When a neutral missing nitrogen atom (next to 2 Hf and 4 Zr) in Hf3Zr2N5 (C2/m, monoclinic) (30-atom supercell) is calculated with vdW-DF-cx, the DOS near E_F (about ±0.4 eV) is 0.325 states/eV per atom.
We ran PBE on a neutral missing selenium atom (next to 3 Ta) in VTaSe4 (P-6m2, hexagonal) (24-atom supercell) and found that its DOS near E_F (about ±0.4 eV) is 0.387 states/eV per atom, its spin polarisation near the Fermi level is -20.13 %, its cell spin magnetic moment is 3.667 μB and its maximum atom-resolved spin moment is 0.976 μB.
We ran PBE on a neutral Ni-on-Al antisite (next to 7 Al, 1 Ni and 3 Ru) in RuNiAl6 (P-6m2) (32-atom cell) and found that its DOS near E_F (about ±0.4 eV) is 0.246 states/eV per atom.
We ran PBEsol on LiCuZr4Sb6 (I-42m, tetragonal) and found that its DOS near E_F (about ±0.4 eV) is 0.558 states/eV per atom.
We ran r2SCAN on a neutral Mo vacancy in MoSi3C4 (P3m1) (32-atom cell) (remark: doubtful: the average over energy may be far from the value at the Fermi level itself, and can even change the other way) and found that its DOS near E_F (about ±0.4 eV) is 0.213 states/eV per atom.
When Eu4SeS3 (Pm-3m, cubic) is calculated with PW91 (remark: doubtful), the DOS near E_F (about ±0.4 eV) is 0.841 states/eV per atom and the spin polarisation near the Fermi level is 80.65 %.
We ran r2SCAN on CaMgSnPBr3 (Pmmm, orthorhombic) and found that its DOS near E_F (about ±0.4 eV) is 0.092 states/eV per atom and its highest zone-center phonon frequency of the computed cell is 235.5 cm⁻¹.
We ran r2SCAN+rVV10 on P substituting for S (next to 3 W) in NbWS4 (P-6m2) (25% P) and found that its DOS near E_F (about ±0.4 eV) is 0.138 states/eV per atom.
When Ag3Zn3Sn2 (Pm, monoclinic) (ε_biaxial = -0.5%, strain plane (010) in the ordered-cell basis) is calculated with PBEsol, the DOS near E_F (about ±0.4 eV) is 0.302 states/eV per atom.
We ran PBE on neutral germanium on the silicon site (next to 5 Ge, 2 Mo and 3 W) in WMoGe2Si2 (Cm, monoclinic) (36-atom supercell) and found that its DOS near E_F (about ±0.4 eV) is 0.199 states/eV per atom.
We ran r2SCAN on a neutral missing gold atom in ScAuGe (P63mc, hexagonal) (36-atom supercell) and found that its DOS near E_F (about ±0.4 eV) is 0.182 states/eV per atom.
We ran r2SCAN+SOC on a zirconium substitutional on yttrium in C15 yttrium dialuminide (1-in-8 replacement) and found that its DOS near E_F (about ±0.4 eV) is 0.441 states/eV per atom.
When Li2AuCd (Fm-3m, cubic) is calculated with PBEsol, the DOS near E_F (about ±0.4 eV) is 0.288 states/eV per atom.
We ran PBE on a copper substitutional on silver (14-fold site) in Mg3Ag4In (R-3m, rhombohedral) (1-in-16 replacement) and found that its DOS near E_F (about ±0.4 eV) is 0.254 states/eV per atom.
We ran PBEsol on an arsenic substitutional on phosphorus (8-fold site) in alpha-tungsten diphosphide (1-in-24 replacement) and found that its DOS near E_F (about ±0.4 eV) is 0.304 states/eV per atom.
We ran LDA on a niobium substitutional on molybdenum in WMoC2 (Pmm2, orthorhombic) (25% Nb doping) and found that its DOS near E_F (about ±0.4 eV) is 0.268 states/eV per atom.